Q: What does OFR2 give for TaTi$_2$ in Cmcm?
A: The volume per atom is 17.3 Å^3/atom.

Q: What does PBEsol give for RhPtLa$_2$P$_2$ in P-6m2?
A: The basal-plane ρλ is 17.58 10⁻¹⁶ Ω m², the bulk resistivity × MFP, c direction is 408.7 10⁻¹⁶ Ω m², the Voigt-Reuss-Hill Poisson ratio ν$_{VRH}$ is 0.342, the longitudinal wave speed c$_L$ in a polycrystal is 4.625 km s⁻¹, the isotropic aggregate V$_S$ is 2.266 km s⁻¹ and the Debye temperature (elastic) is 277.9 K.

Q: What does r²SCAN give for Sc4Cu3 in R-3m?
A: The D(E) averaged from about 0.2 eV below to about 0.2 eV above E$_F$ is 0.812 states/eV per atom.

Q: What does r²SCAN give for AlFe$_2$Si in P4/mmm?
A: The D(E) averaged from about 0.4 eV below to about 0.4 eV above E$_F$ is 0.808 states/eV per atom.